Calculated properties

Q: What does DFT (LDA) give for a two-dimensional crystal of MoS2?
A: The electron affinity is 4.28 eV.

Task: estimate the DFT (LDA) result for a two-dimensional crystal of BiSb3Se6.
Answer: electron affinity 5.36 eV

Q: What does DFT (LDA) give for a two-dimensional crystal of GeS?
A: The electron affinity is 3.51 eV.

Q: What does DFT-PBE give for a two-dimensional crystal of ordered Hf0.5Ti0.5S3 (remark: doubtful)?
A: The electron affinity is 5.18 eV.